Calculated properties

r²SCAN+U run on Ce3CI5 [P-1] finished: electron DOS effective mass = 5.2 mₑ, effective density of states for electrons at room temperature = 3e+20 per cm³, energy difference from the first conduction band to the next with the same spin = 0.02 eV, hole eff. mass = 2.2 mₑ, density of states effective mass of holes = 2.6 mₑ, effective valence band density of states (300 K) = 1.1e+20 per cm³
DFT (r2SCAN) run on Fe2NiPt4Cu [P4mm] finished: magnetic polarization J = 0.93 T, spin polarization P at the Fermi energy = -52 %
DFT (r2SCAN) run on EuOsRhSi₂ [No. 119] finished: Eu spin moment magnitude (with SOC) = 6.64 μ_B, total spin magnetic moment with spin-orbit coupling = 6.77 μB per formula unit
r²SCAN+rVV10 run on SrIrSb2 [Immm] finished: C_abs/V of a small sphere in water (400–700 nm) = 15 μm²/μm³, C_abs/V of a small sphere in water (700–1350 nm) = 7.9 μm²/μm³
DFT (r2SCAN) run on MnAgZn₂ [No. 123] finished: largest local spin moment inside an integration sphere = 3.84 μ_B
hybrid DFT (HSE06) run on Fr₂SCl₆ [No. 225] finished: calculated minimum vertical gap between the valence and conduction bands = 3.21 eV, calculated band-gap energy (incl. SOC) = 3.03 eV, calculated smallest direct gap including spin–orbit coupling (SOC) = 3.20 eV
hybrid DFT (HSE06) run on KCrSn₂Cl₈ [No. 2] finished: calculated bandgap energy = 3.0 eV
DFT (r2SCAN) run on BaY₂F₈ [No. 121] finished: shortest Y–F bond length = 2.09 Å, shortest Ba–F bond length = 2.51 Å
DFT (r2SCAN) run on Ca₂MoNi₃P₄ [No. 115] finished: density of states at the Fermi level = 0.29 per eV per atom
DFT (r2SCAN) run on NaTl₃(SeO₄)₂ [No. 164] finished: electron DOS effective mass = 1.1 mₑ, effective density of states for electrons at room temperature = 3.1e+19 per cm³, energy offset of the second conduction band from the first = 0.59 eV, hole eff. mass = 1.5 mₑ, density of states effective mass of holes = 5.9 mₑ, effective valence band density of states (300 K) = 3.6e+20 per cm³
DFT (r2SCAN) run on MgPtPuO₆ [No. 163] finished: spacing between the uppermost valence band and the next one of like spin = 0.27 eV
DFT (r2SCAN) run on CaLaPd₅Sb₂ [No. 123] finished: density of states at the Fermi level = 0.22 per eV per atom
r²SCAN+SOC run on Ba₆Y₂Ti₄O₁₇ [No. 194] finished: band gap E_g including spin-orbit coupling (r2SCAN) = 3.22 eV
DFT (r2SCAN) run on V₄C₂As [No. 62] finished: orbital-resolved DOS at E_F for V 3d (eV⁻¹ per V atom) = 0.85, orbital-resolved DOS at E_F for C 2p (eV⁻¹ per C atom) = 0.064, orbital-resolved DOS at E_F for As 4s (eV⁻¹ per As atom) = 0.012, orbital-resolved DOS at E_F for As 4p (eV⁻¹ per As atom) = 0.093
r²SCAN+rVV10 run on BaMnSe₂ [No. 14] finished: B/G ratio = 2.12, longitudinal wave velocity = 3.66 km s⁻¹, shear wave velocity = 1.97 km s⁻¹, average speed of sound = 2.20 km s⁻¹, T_Debye = 214 K, minimum lattice thermal conductivity κ_min = 0.45 W m-1 K-1
r²SCAN+U run on ZrVF₆ [No. 225] finished: average QTAIM charge of Zr = 2.89 e, average QTAIM charge of V = 1.70 e, average QTAIM charge of F = -0.76 e